Al substituting for Ru at the Σ3 (111)[1-10] symmetric tilt grain boundary in CsCl-type RuAl, one antisite atom per 0.62 nm² | r²SCAN (remark: not checked against measurements) | E_seg at the most stable segregation site, relative to a substitutional site in bulk RuAl (negative if bound): -0.53 eV